DFT-r2SCAN gives Ba5Ag6 in Cmmm, orthorhombic an interband part of Im ε(ω) at a photon energy of 0.5 eV of 42, an interband part of Im ε(ω) at a photon energy of 0.75 eV of 28, an interband part of Im ε(ω) at a photon energy of 1 eV of 26, an interband part of Im ε(ω) at a photon energy of 1.25 eV of 24, an interband part of Im ε(ω) at a photon energy of 1.5 eV of 15 and an interband part of Im ε(ω) at a photon energy of 2 eV of 11.

DFT-r2SCAN gives Sc4Ag3Ga in R-3m, rhombohedral an interband part of Im ε(ω) at a photon energy of 0.5 eV of 26, an interband part of Im ε(ω) at a photon energy of 0.75 eV of 11, an interband part of Im ε(ω) at a photon energy of 1 eV of 11, an interband part of Im ε(ω) at a photon energy of 1.25 eV of 11, an interband part of Im ε(ω) at a photon energy of 1.5 eV of 11 and an interband part of Im ε(ω) at a photon energy of 2 eV of 11.

DFT-r2SCAN predicts that Ag8Al2Sn in C2/m, monoclinic has an interband part of Im ε(ω) at a photon energy of 3 eV of 8.0 and an interband part of Im ε(ω) at a photon energy of 5 eV of 3.8.

DFT-r2SCAN predicts that Ni5PdSbTe2 in I4mm, tetragonal has an interband part of Im ε(ω) at a photon energy of 3 eV of 7.2 and an interband part of Im ε(ω) at a photon energy of 5 eV of 7.3.

DFT-r2SCAN predicts that La3Al3Si2 in Cmcm, orthorhombic has an interband part of Im ε(ω) at a photon energy of 0.5 eV of 44, an interband part of Im ε(ω) at a photon energy of 0.75 eV of 34, an interband part of Im ε(ω) at a photon energy of 1 eV of 25, an interband part of Im ε(ω) at a photon energy of 1.25 eV of 23, an interband part of Im ε(ω) at a photon energy of 1.5 eV of 20 and an interband part of Im ε(ω) at a photon energy of 2 eV of 17.

DFT-r2SCAN predicts that Ti2VAl in Cmcm, orthorhombic has an interband part of Im ε(ω) at a photon energy of 0.5 eV of 45, an interband part of Im ε(ω) at a photon energy of 0.75 eV of 35, an interband part of Im ε(ω) at a photon energy of 1 eV of 28, an interband part of Im ε(ω) at a photon energy of 1.25 eV of 26, an interband part of Im ε(ω) at a photon energy of 1.5 eV of 26 and an interband part of Im ε(ω) at a photon energy of 2 eV of 26.

DFT-r2SCAN gives Sr2Pd6GaGe in C2/m, monoclinic an interband part of Im ε(ω) at a photon energy of 3 eV of 11 and an interband part of Im ε(ω) at a photon energy of 5 eV of 4.0.

DFT-r2SCAN predicts that HfAgZn11 in C2/m, monoclinic has an interband part of Im ε(ω) at a photon energy of 3 eV of 24 and an interband part of Im ε(ω) at a photon energy of 5 eV of 5.1.

DFT-r2SCAN gives Sr2Ag3ZnSn4 in P-4m2 an interband part of Im ε(ω) at a photon energy of 0.5 eV of 65, an interband part of Im ε(ω) at a photon energy of 0.75 eV of 29, an interband part of Im ε(ω) at a photon energy of 1 eV of 19, an interband part of Im ε(ω) at a photon energy of 1.25 eV of 17, an interband part of Im ε(ω) at a photon energy of 1.5 eV of 10 and an interband part of Im ε(ω) at a photon energy of 2 eV of 11.

DFT-r2SCAN gives YScTa2Ge2 in P4mm, tetragonal an interband part of Im ε(ω) at a photon energy of 0.5 eV of 26, an interband part of Im ε(ω) at a photon energy of 0.75 eV of 22, an interband part of Im ε(ω) at a photon energy of 1 eV of 17, an interband part of Im ε(ω) at a photon energy of 1.25 eV of 18, an interband part of Im ε(ω) at a photon energy of 1.5 eV of 19 and an interband part of Im ε(ω) at a photon energy of 2 eV of 19.

DFT-r2SCAN predicts that NbRuRhZn in F-43m, cubic has an interband part of Im ε(ω) at a photon energy of 0.5 eV of 42, an interband part of Im ε(ω) at a photon energy of 0.75 eV of 32, an interband part of Im ε(ω) at a photon energy of 1 eV of 33, an interband part of Im ε(ω) at a photon energy of 1.25 eV of 30, an interband part of Im ε(ω) at a photon energy of 1.5 eV of 28 and an interband part of Im ε(ω) at a photon energy of 2 eV of 28.

DFT-r2SCAN predicts that ScCoCuGa in F-43m has an interband part of Im ε(ω) at a photon energy of 0.5 eV of 35, an interband part of Im ε(ω) at a photon energy of 0.75 eV of 61, an interband part of Im ε(ω) at a photon energy of 1 eV of 37, an interband part of Im ε(ω) at a photon energy of 1.25 eV of 27, an interband part of Im ε(ω) at a photon energy of 1.5 eV of 17 and an interband part of Im ε(ω) at a photon energy of 2 eV of 15.

DFT-r2SCAN predicts that Ti2MnAl in P4/mmm has an interband part of Im ε(ω) at a photon energy of 3 eV of 27 and an interband part of Im ε(ω) at a photon energy of 5 eV of 6.7.

DFT-r2SCAN predicts that BaPtZn3 in Imma, orthorhombic has an interband part of Im ε(ω) at a photon energy of 0.5 eV of 78, an interband part of Im ε(ω) at a photon energy of 0.75 eV of 37, an interband part of Im ε(ω) at a photon energy of 1 eV of 22, an interband part of Im ε(ω) at a photon energy of 1.25 eV of 15, an interband part of Im ε(ω) at a photon energy of 1.5 eV of 15 and an interband part of Im ε(ω) at a photon energy of 2 eV of 12.

DFT-r2SCAN predicts that La5Ir2Zn5 in C2/m, monoclinic has an interband part of Im ε(ω) at a photon energy of 0.5 eV of 100, an interband part of Im ε(ω) at a photon energy of 0.75 eV of 59, an interband part of Im ε(ω) at a photon energy of 1 eV of 44, an interband part of Im ε(ω) at a photon energy of 1.25 eV of 29, an interband part of Im ε(ω) at a photon energy of 1.5 eV of 19 and an interband part of Im ε(ω) at a photon energy of 2 eV of 12.

DFT-r2SCAN gives Y6As2P3S in C2/m, monoclinic an interband part of Im ε(ω) at a photon energy of 3 eV of 8.6 and an interband part of Im ε(ω) at a photon energy of 5 eV of 8.5.

DFT-r2SCAN predicts that Ti10CuSb5 in I422, tetragonal has an interband part of Im ε(ω) at a photon energy of 0.5 eV of 70, an interband part of Im ε(ω) at a photon energy of 0.75 eV of 48, an interband part of Im ε(ω) at a photon energy of 1 eV of 35, an interband part of Im ε(ω) at a photon energy of 1.25 eV of 28, an interband part of Im ε(ω) at a photon energy of 1.5 eV of 21 and an interband part of Im ε(ω) at a photon energy of 2 eV of 13.

DFT-r2SCAN predicts that YPt2Sn in P21/m, monoclinic has an interband part of Im ε(ω) at a photon energy of 0.5 eV of 56, an interband part of Im ε(ω) at a photon energy of 0.75 eV of 45, an interband part of Im ε(ω) at a photon energy of 1 eV of 38, an interband part of Im ε(ω) at a photon energy of 1.25 eV of 32, an interband part of Im ε(ω) at a photon energy of 1.5 eV of 25 and an interband part of Im ε(ω) at a photon energy of 2 eV of 19.

DFT-r2SCAN gives TaRu3 in P-6m2, hexagonal an interband part of Im ε(ω) at a photon energy of 3 eV of 25 and an interband part of Im ε(ω) at a photon energy of 5 eV of 9.7.

DFT-r2SCAN predicts that Sc8InS4 in I4/m, tetragonal has an interband part of Im ε(ω) at a photon energy of 0.5 eV of 49, an interband part of Im ε(ω) at a photon energy of 0.75 eV of 54, an interband part of Im ε(ω) at a photon energy of 1 eV of 34, an interband part of Im ε(ω) at a photon energy of 1.25 eV of 20, an interband part of Im ε(ω) at a photon energy of 1.5 eV of 14 and an interband part of Im ε(ω) at a photon energy of 2 eV of 12.

DFT-r2SCAN gives LaNi4In in Cmmm, orthorhombic an interband part of Im ε(ω) at a photon energy of 0.5 eV of 89, an interband part of Im ε(ω) at a photon energy of 0.75 eV of 62, an interband part of Im ε(ω) at a photon energy of 1 eV of 43, an interband part of Im ε(ω) at a photon energy of 1.25 eV of 35, an interband part of Im ε(ω) at a photon energy of 1.5 eV of 25 and an interband part of Im ε(ω) at a photon energy of 2 eV of 20.

DFT-r2SCAN gives Cs2Au2Tl in C2/c, monoclinic an interband part of Im ε(ω) at a photon energy of 3 eV of 4.3 and an interband part of Im ε(ω) at a photon energy of 5 eV of 4.0.

DFT-r2SCAN gives Mg8Pt2In in C2/m an interband part of Im ε(ω) at a photon energy of 3 eV of 4.9 and an interband part of Im ε(ω) at a photon energy of 5 eV of 2.7.

r²SCAN+rVV10 predicts that BaPd2Sb2 in I4/mmm, tetragonal has an interband part of Im ε(ω) at a photon energy of 0.5 eV of 31, an interband part of Im ε(ω) at a photon energy of 0.75 eV of 22, an interband part of Im ε(ω) at a photon energy of 1 eV of 16, an interband part of Im ε(ω) at a photon energy of 1.25 eV of 12, an interband part of Im ε(ω) at a photon energy of 1.5 eV of 13 and an interband part of Im ε(ω) at a photon energy of 2 eV of 10.